Within r2SCAN + spin-orbit coupling, hole carriers in CaSiO3-walstromite is found to have a Seebeck coefficient at 600 K (doping 1e+18 per cm³) of 748 μV/K, a Seebeck coefficient at 600 K (doping 1e+19 per cm³) of 550 μV/K, a Seebeck coefficient at 600 K (doping 1e+20 per cm³) of 350 μV/K and a Seebeck coefficient at 600 K (doping 1e+21 per cm³) of 145 μV/K. Within HSE06 + spin-orbit coupling, holes in RbZn4P3 (P4/mmm) is found to have a Seebeck coefficient at 600 K (doping 1e+18 per cm³) of 666 μV/K, a Seebeck coefficient at 600 K (doping 1e+19 per cm³) of 468 μV/K, a Seebeck coefficient at 600 K (doping 1e+20 per cm³) of 273 μV/K and a Seebeck coefficient at 600 K (doping 1e+21 per cm³) of 99 μV/K. Hole carriers in AgSb(SO4)2 (R-3) was studied in r2SCAN + spin-orbit coupling, where its Seebeck coefficient at 600 K (doping 1e+18 per cm³) equals 826 μV/K, its Seebeck coefficient at 600 K (doping 1e+19 per cm³) equals 627 μV/K, its Seebeck coefficient at 600 K (doping 1e+20 per cm³) equals 428 μV/K and its Seebeck coefficient at 600 K (doping 1e+21 per cm³) equals 226 μV/K. Within r2SCAN + spin-orbit coupling, hole carriers in ordered Hf0.875Zr0.125O2 (P1) is found to have a Seebeck coefficient at 600 K (doping 1e+18 per cm³) of 758 μV/K, a Seebeck coefficient at 600 K (doping 1e+19 per cm³) of 560 μV/K, a Seebeck coefficient at 600 K (doping 1e+20 per cm³) of 364 μV/K and a Seebeck coefficient at 600 K (doping 1e+21 per cm³) of 184 μV/K. Electrons in TeO2 (P-1) was studied in r2SCAN + spin-orbit coupling, where its Seebeck coefficient at 600 K (doping 1e+18 per cm³) equals -670 μV/K, its Seebeck coefficient at 600 K (doping 1e+19 per cm³) equals -473 μV/K, its Seebeck coefficient at 600 K (doping 1e+20 per cm³) equals -282 μV/K and its Seebeck coefficient at 600 K (doping 1e+21 per cm³) equals -120 μV/K. Within HSE06 + spin-orbit coupling, hole carriers in Zr2Pd2InSb (I-42d) is found to have a Seebeck coefficient at 600 K (doping 1e+18 per cm³) of 457 μV/K, a Seebeck coefficient at 600 K (doping 1e+19 per cm³) of 488 μV/K, a Seebeck coefficient at 600 K (doping 1e+20 per cm³) of 298 μV/K and a Seebeck coefficient at 600 K (doping 1e+21 per cm³) of 130 μV/K. Hole carriers in monoclinic SiP2O7 (P21/c) was studied in HSE06 + spin-orbit coupling (remark: The holes are so heavy that they may hop rather than move in bands, which the calculation assumes), where its Seebeck coefficient at 600 K (doping 1e+18 per cm³) equals 803 μV/K, its Seebeck coefficient at 600 K (doping 1e+19 per cm³) equals 604 μV/K, its Seebeck coefficient at 600 K (doping 1e+20 per cm³) equals 406 μV/K and its Seebeck coefficient at 600 K (doping 1e+21 per cm³) equals 212 μV/K. Within HSE06 + spin-orbit coupling, conduction-band electrons in alpha-quartz-type BPO4 is found to have a Seebeck coefficient at 600 K (doping 1e+18 per cm³) of -506 μV/K, a Seebeck coefficient at 600 K (doping 1e+19 per cm³) of -310 μV/K and a Seebeck coefficient at 600 K (doping 1e+20 per cm³) of -134 μV/K. Within r2SCAN + spin-orbit coupling, conduction-band electrons in HgCd2SeS2 (Cmc21) is found to have a Seebeck coefficient at 600 K (doping 1e+18 per cm³) of -297 μV/K, a Seebeck coefficient at 600 K (doping 1e+19 per cm³) of -129 μV/K and a Seebeck coefficient at 600 K (doping 1e+20 per cm³) of -43 μV/K. Holes in HfP2O7 (Pa-3) was studied in HSE06 + spin-orbit coupling (remark: The holes are so heavy that they may hop rather than move in bands, which the calculation assumes), where its Seebeck coefficient at 600 K (doping 1e+18 per cm³) equals 819 μV/K, its Seebeck coefficient at 600 K (doping 1e+19 per cm³) equals 621 μV/K, its Seebeck coefficient at 600 K (doping 1e+20 per cm³) equals 422 μV/K and its Seebeck coefficient at 600 K (doping 1e+21 per cm³) equals 222 μV/K. Within r2SCAN + spin-orbit coupling, hole carriers in La2Al4O9 (Pbam) (remark: The holes are so heavy that they may hop rather than move in bands, which the calculation assumes) is found to have a Seebeck coefficient at 600 K (doping 1e+18 per cm³) of 814 μV/K, a Seebeck coefficient at 600 K (doping 1e+19 per cm³) of 615 μV/K, a Seebeck coefficient at 600 K (doping 1e+20 per cm³) of 417 μV/K and a Seebeck coefficient at 600 K (doping 1e+21 per cm³) of 217 μV/K. Within r2SCAN + spin-orbit coupling, hole carriers in La3Si3Cl2 (C2/m) (remark: The undoped crystal's own electrons and holes change the coefficient by 10 μV/K or more up to 10²¹ per cm³ at 300 K, up to 10²¹ at 600 K and up to 10²¹ at 900 K, and the second set's often at heavier doping and lower temperature too. Those values, of which some even have their sign reversed, hang on the overlap, and on giving electrons and holes the same relaxation time. r2SCAN can close a real gap. HSE06 gives these bands no gap) is found to have a Seebeck coefficient at 600 K (doping 1e+18 per cm³) of -17 μV/K, a Seebeck coefficient at 600 K (doping 1e+19 per cm³) of -17 μV/K, a Seebeck coefficient at 600 K (doping 1e+20 per cm³) of -18 μV/K and a Seebeck coefficient at 600 K (doping 1e+21 per cm³) of -26 μV/K.